Calculated properties

| compound | symmetry | functional | volume per atom [Å3/atom] |
|---|---|---|---|
| SnSi | P2_1 | HSE06 | 24 |